Within DFT (PBE), a sheet of SnGeSb4Te8 is found to have an EA of 4.24 eV.
Within MACE-MPA-0 (machine-learned potential), Zr5C2N3 (space group R-3m) is found to have a VRH shear modulus G of 167.7 GPa, an E_Hill of 413.6 GPa, a C11 of 478.8 GPa, a C12 of 148.2 GPa, a C13 of 153.6 GPa and a C33 of 454.7 GPa.
Within DFT (PBE), LiNaNb₂Se₆ (space group R32) is found to have a unit-cell edge length a of 6.934 angstrom, a lattice constant c of 17.09 angstrom, a density of 4.828 g/cc and a mean nearest-neighbour (NN) spacing of 2.584 angstrom.
Within DFT (PBEsol), TiTaNb2Co8 (space group R3m) (-1.5% biaxial strain in the (0001) plane) is found to have a computed bandgap of 0.00 eV.
Within DFT (PBEsol), KY2AgO4 (space group C2/m) (-2.4% biaxial strain in the (010) plane) is found to have an E_strained − E_unstrained of 10.72 meV atom⁻¹ and an average of the two in-plane principal stresses (tension taken as positive) of -4.749 GPa.
Within MACE-MPA-0 (machine-learned potential), α-ferrous sulfate (space group Cmcm) (uniaxially strained by +2.4% along [100]) is found to have an E_strained − E_unstrained of 2.020 meV atom⁻¹ and a uniaxial stress (tension positive) of 2.279 GPa.
delta-molybdenum mononitride (space group P6₃mc) (uniaxially strained by +2% along [0001]) was studied in DFT (PBE), where its unit-cell edge length a equals 5.712 angstrom, its lattice constant c equals 5.786 angstrom, its density equals 8.935 g/cc, its mean nearest-neighbour (NN) spacing equals 2.158 angstrom, its distance from molybdenum to the closest atom in its first coordination shell equals 2.139 angstrom and its distance from Mo to its farthest first-shell neighbor equals 2.250 angstrom. Experimentally, unstrained MoN (hexagonal) has a density of 9.18 g/cm³ (theoretical density). Experimentally, unstrained MoN (hexagonal, P63mc) has a = 5.725, c = 5.608 Å (superstructure cell with doubled axes).
Within DFT-LDA, a two-dimensional crystal of Pb₂SSe (uniaxial strain of +1% parallel to the shortest primitive vector) is found to have an E_strained − E_unstrained of 0.645 meV atom⁻¹ and a σ_2D (uniaxial, tensile positive) of 0.419 N/m.
MoRu (space group P-6m2) (+2% uniaxial deformation along [11-20], cell otherwise fixed) was studied in r2SCAN meta-GGA, where its density of states within about 0.2 eV of the Fermi energy equals 0.874 states/eV per atom and its ⟨v_F⟩ equals 5.038 10⁵ m/s.
Within PBEsol+U, fluorite TiO2 (space group Fm-3m) (remark: doubtful: it includes the strain energy of another functional's geometry) is found to have a ΔE vs. anatase of 232.7 meV atom⁻¹.
Within PET-OMAD-S (machine-learned potential), SSeV₂ (space group Pmmn) is found to have a mean atomic volume of 14.0 A^3/atom.
Within MS2, Mo2S3Te (space group P3m1) (+1.5% uniaxial strain along [0001], other dimensions held) is found to have a computed bandgap of 0.37 eV.
Within DFT (PBEsol), GaInO₃ (space group Cm) (biaxially strained by -1.6% in the (010) plane) is found to have a unit-cell edge length a of 12.34 angstrom, a b-axis length of 3.261 angstrom, a lattice constant c of 5.928 angstrom, a density of 6.559 g/cc, a mean nearest-neighbour (NN) spacing of 1.932 angstrom and a distance from indium to the closest atom in its first coordination shell of 1.998 angstrom.
1T-tin diselenide was studied in MACE-MPA-0 (machine-learned potential) (remark: doubtful: it includes the strain energy of another functional's geometry), where its E_f equals -0.34 eV atom⁻¹. In the lab, it shows a formation enthalpy of -124.7 kJ/mol (298 K).
Al₂InN₄Sc (space group P-42m) was studied in SevenNet-0 (machine-learned potential), where its C44 equals 93.36 GPa, its Poisson's ratio ν_H in the Hill approximation equals 0.316, its longitudinal sound speed in the polycrystalline material equals 7.743 km/s, its shear sound speed (polycrystalline) equals 4.019 km/s and its Debye temperature from elastic wave velocities equals 571.7 K.
Cd₄Se₅Zn (space group I-4m2) (uniaxially strained by -0.8% along [001]) was studied in WC, where its computed E_g (direct) equals 0.450 eV.